DFT results

rutile germanium dioxide (P4$_{2}$/mnm), Co incorporated on the Ge sublattice, charge -1, atom: Ge with 6 O at 1.85 to 1.92 Å, 2.8 Å from the defect; HSE06 ΔSCF on r2SCAN geometries (remark: such values missed their lab check); Ge 2p core-level binding energy shift from the defect-free crystal -0.53 eV